{"formula": "CuB4AsS3", "sg": "#6", "xc": "HSE06", "computed band gap [eV]": 1.44}
{"formula": "InSe", "sg": "#12", "xc": "HSE06", "computed band gap [eV]": 1.22, "observed": "InSe (phase not stated): band gap = 1.2 eV (direct, bulk)"}
{"formula": "ordered NbBr3.5Cl0.5", "sg": "#9", "xc": "HSE06", "computed band gap [eV]": 1.25}
{"formula": "Li2TiSiO5", "sg": "P4/nmm", "xc": "HSE06", "computed band gap [eV]": 5.31}